Calculated properties

| Crystal | Space group | System | Method | Remark | Energy relative to the I4/mmm structure [meV/atom] |
|---|---|---|---|---|---|
| Cu | Im-3m | - | PW91 | doubtful: it includes the strain energy of another functional's geometry | 2.76 |
| Nb2O5 | Pbam | - | TPSS | doubtful: it includes the strain energy of another functional's geometry | -56.18 |
| VO2 | I41/amd | - | GGA-PBEsol | doubtful: it includes the strain energy of another functional's geometry | 37.77 |
| BaS2 | Cmce | - | SevenNet-l3i5+D3(BJ) (machine-learned potential) | - | 2.05 |
| Ta2O5 | Pbam | - | revTPSS | doubtful: it includes the strain energy of another functional's geometry | -58.24 |
| CsAgO | I4/mmm | started as I-4m2 | GGA-PBE | - | 0.00 |
| fluorite-type SiO2 | Fm-3m | - | PBE+rVV10L | doubtful: it includes the strain energy of another functional's geometry | 1160 |
| CuF | P63mc | - | LAK | doubtful: it includes the strain energy of another functional's geometry | -47.97 |
| LiCl | Pm-3m | - | PET-OMAD-S (machine-learned potential) | doubtful: it includes the strain energy of another functional's geometry | 215.9 |
| NaAgO | F-43m | - | GGA-PBEsol | - | 312.1 |
| Bi4Ti3O12 | I4/mmm | started as Fmmm | r²SCAN | - | 0.00 |
| HgI | F-43m | - | rSCAN | doubtful: it includes the strain energy of another functional's geometry | 358.5 |
| fcc Ca | Fm-3m | - | MEAM (force field) | doubtful | -26.20 |
| Nb2S5 | Cmmm | - | RPBE | doubtful: it includes the strain energy of another functional's geometry | -22.87 |
| H | P63/mmc | - | PET-MAD-S 1.6+D3(BJ) (machine-learned potential) | - | 2.99 |
| BaC2 | R-3m | - | PET-OMAD-S (machine-learned potential) | - | 22.22 |